Calculated properties

B-containing Σ = 5 (310) CSL boundary in Mo / PBE / grain boundary formation energy: -0.107 J/m2 / ΔE_seg of the most weakly bound solute: -3.55 eV / GB excess volume: 0.387 Å
B-doped V Σ5(210) GB (2 dopant atoms) / our DFT code (PBE) / grain boundary formation energy: -2.42 J/m2 / ΔE_seg: -2.25 eV per solute / embrittlement potency: -0.433 eV per solute
Σ5(210) grain boundary in copper with co-segregated boron and tantalum / VASP (PBEsol) / grain boundary formation energy: -0.871 J/m2 / work of separation per unit area: 3.77 J/m2 / GB excess volume: 0.910 Å
Zr Σ7(21-30) grain boundary with two Pt atoms / VASP (PBEsol) / grain boundary formation energy: -0.508 J/m2 / ΔE_seg: -1.39 eV per solute / GB excess volume: 0.582 Å
Ti Σ7(21-30) grain boundary with Ni / our DFT code (PBE) / grain boundary formation energy: 0.228 J/m2 / ΔE_seg: -0.911 eV per solute / ΔE_seg of the most weakly bound solute: -0.911 eV / GB excess volume: 0.289 Å
Ta-containing Σ = 5 (310) CSL boundary in Co / our DFT code (PBE) / grain boundary formation energy: 0.382 J/m2 / ΔE_seg: -1.08 eV per solute / embrittlement potency: -0.913 eV per solute / ΔE_seg of the most weakly bound solute: -1.08 eV
Ti Σ7(21-30) grain boundary with Pt / our DFT code (PBE) / grain boundary formation energy: 0.377 J/m2 / ΔE_seg: -0.573 eV per solute / ΔE_seg of the most weakly bound solute: -0.573 eV / GB excess volume: 0.513 Å
Σ5(210) grain boundary in iron with co-segregated boron and yttrium / our DFT code (PBE) / grain boundary formation energy: -2.58 J/m2 / ΔE_seg: -2.37 eV per solute / GB excess volume: 1.42 Å
Ru (10-12) twin with two B / our DFT code (PBE) / grain boundary formation energy: -0.265 J/m2 / work of separation per unit area: 4.81 J/m2 / embrittlement potency: 0.727 eV per solute
Ti Σ7(21-30) grain boundary with two Ca atoms / PBE / grain boundary formation energy: -0.437 J/m2 / ΔE_seg: -1.21 eV per solute / ΔE_seg of the most weakly bound solute: -1.15 eV
Σ3(112) Nb GB doped with two C atoms / VASP (PBEsol) / grain boundary formation energy: -0.247 J/m2 / ΔE_seg: -0.412 eV per solute / embrittlement potency: -0.530 eV per solute
B-doped W Σ5(310) GB (2 dopant atoms) / our DFT code (PBE) / grain boundary formation energy: -2.03 J/m2 / work of separation per unit area: 6.08 J/m2 / embrittlement potency: -0.822 eV per solute
Ru (10-12) twin with Be and Zr / PBE / grain boundary formation energy: -0.232 J/m2 / work of separation per unit area: 5.09 J/m2 / embrittlement potency: 0.358 eV per solute / ΔE_seg of the most weakly bound solute: -1.16 eV
B-decorated Σ11(113) boundary in Au / our DFT code (PBE) / grain boundary formation energy: -0.003 J/m2 / work of separation per unit area: 1.56 J/m2 / ΔE_seg of the most weakly bound solute: -0.250 eV / GB excess volume: 0.251 Å
Au Σ5(310) with Hf and O / PBE / grain boundary formation energy: -1.85 J/m2 / work of separation per unit area: 1.27 J/m2 / ΔE_seg of the most weakly bound solute: -3.06 eV / GB excess volume: 1.52 Å
Re (10-12) twin boundary co-doped with Be and Si / our DFT code (PBE) / grain boundary formation energy: -0.486 J/m2 / work of separation per unit area: 5.72 J/m2 / embrittlement potency: 0.447 eV per solute